DFT results

LuPd2Sb [Fm-3m]
functional: rSCAN
DOS near EF (about ±0.2 eV): 0.238 states/eV per atom
average band velocity magnitude at EF: 5.992 10⁵ m/s

orthorhombic carbon diselenide (CSe2) [Pnma]
functional: rev-vdW-DF2
remark: doubtful
CBM effective mass: 1.40 m₀

monoclinic VPtSe3Te [C2/m]
functional: SOGGA
DOS near EF (about ±0.4 eV): 0.570 states/eV per atom
spin polarisation of the electronic states near the Fermi level: 46.44 %
maximum spin magnetic moment on a single atom: 1.361 Bohr magnetons

hexagonal ScCo2C [P6222]
functional: LDA
DOS near EF (about ±0.4 eV): 0.894 states/eV per atom

trigonal Sc4TiMnNi6 [P-3m1]
functional: r2SCAN
average volume per atom: 14.5 Å^3/atom

rhombohedral ScAuS2 [R-3m]
functional: r2SCAN
E_form: -1.12 eV atom⁻¹

Mg2Sc2Ti [I4/mmm], +1.5% shear strain between [001] and [110]
functional: BLYP
DOS near EF (about ±0.2 eV): 0.886 states/eV per atom

hexagonal MgNi6As4 [P-6m2]
functional: HSE06
remark: doubtful: it includes the strain energy of another functional's geometry
E_form: -0.38 eV atom⁻¹

Fe2TeSeS2 [Pm], at 4 GPa
functional: WC
calculated electronic band gap: 0.00 eV

cubic TaIrCu4 [F-43m]
functional: optB86b-vdW
average volume per atom: 12.7 Å^3/atom

trigonal carborundum (SiC) [P3m1], +2% uniaxial strain along [1-100]
functional: HSE06
mean strain normal to the load axis: -0.271 %

rhombohedral CdHg3Zn3Se7 [R3m]
functional: r2SCAN
average volume per atom: 26.5 Å^3/atom

rhombohedral TaVW2C3 [R3m]
functional: v2-sregTM
calculated electronic band gap: 0.00 eV

monoclinic PtPd2Ni6 [C2/m]
functional: PBEsol
avg. NN distance at the Pt site (12 neighbors): 2.602 Å

Hf2Sn [I4/mmm]
functional: LDA
remark: doubtful: the average over energy may be far from the value at the Fermi level itself, and can even change the other way
DOS near EF (about ±0.2 eV): 0.510 states/eV per atom

Cs3Tl2GaO6 [C2/m], -0.75% biaxial strain in the (010) plane
functional: HSE06
average volume per atom: 16.8 Å^3/atom

orthorhombic PtPdCo3 [Imm2]
functional: PBEsol
average volume per atom: 12.4 Å^3/atom

trigonal V3Se2Te4 [P3m1], spins ferromagnetic
functional: LDA
DOS near EF (about ±0.2 eV): 0.713 states/eV per atom
spin polarisation of the electronic states near the Fermi level: -17.14 %
maximum spin magnetic moment on a single atom: 0.738 Bohr magnetons

tetragonal VFeGa [I4mm]
functional: PBEsol
lowest optical phonon frequency at Γ (imaginary shown as negative): 209.2 cm⁻¹

rhombohedral GaCoF6 [R-3]
functional: PBEsol
DOS near EF (about ±0.2 eV): 0.750 states/eV per atom
spin polarisation of the electronic states near the Fermi level: -100 %
maximum spin magnetic moment on a single atom: 3.114 Bohr magnetons

tetragonal NbSiSe [P4/nmm]
functional: rev-vdW-DF2
B0: 65 GPa

monoclinic VSn3S4Te4 [C2]
functional: HSE06
calculated electronic band gap: 0.00 eV

monoclinic lanthanum dititanate (La2Ti2O7) [C2/m]
functional: DD-r²SCANH
calculated electronic band gap: 6.74 eV
lab value: La2Ti2O7 (monoclinic perovskite, P21): band gap = 3.8 eV

rhombohedral BiNi2GaO6 [R3]
functional: r2SCAN
average volume per atom: 10.6 Å^3/atom